Computed values

[the study of doping limits (r2SCAN, against HSE06's band edges)] orthorhombic In2PbO5 (space group Cmcm, #63): n-type doping limit below the conduction band minimum = -0.74 eV, p-type pinning level E_pin − E_VBM = 1.66 eV